First-principles data

Compound & Symmetry & Case & Functional & net unpaired spin on all gold atoms combined [electrons] & net unpaired spin on all gallium atoms combined [electrons] & net unpaired spin on all nitrogen atoms combined [electrons] \\
\hline
wurtzite gallium(III) nitride & P6$_{3}$mc & interstitial Au atom, charge 0, spin 1/2, about C1 symmetry & HSE06 hybrid DFT & 0.01 & 0.52 & 0.47 \\